First-principles data

| Crystal | Symmetry | Functional | Remark | Bulk over shear modulus | Longitudinal sound speed [km/s] | Transverse sound speed [km/s] | Mean sound speed [km/s] | Debye temperature [K] | Minimum lattice thermal conductivity [W/(m K)] |
|---|---|---|---|---|---|---|---|---|---|
| C13H14CdCl2N2 | P2/c | r2SCAN+rVV10 | - | 2.38 | 3.87 | 2.01 | 2.25 | 310 | 0.94 |
| LaYAu$_4$ | C2/m | r2SCAN | metallic, and in good metals electrons carry most of the heat | 3.46 | 2.80 | 1.28 | 1.44 | 152 | 0.37 |
| LaCu$_6$Si$_2$ | P4/mmm | r2SCAN | metallic, and in good metals electrons carry most of the heat | 2.07 | 5.30 | 2.88 | 3.21 | 391 | 1.0 |
| Ta$_3$RuAl$_2$C | Fd$\bar{3}$m | r2SCAN | metallic, and in good metals electrons carry most of the heat | 1.51 | 6.22 | 3.69 | 4.08 | 502 | 1.3 |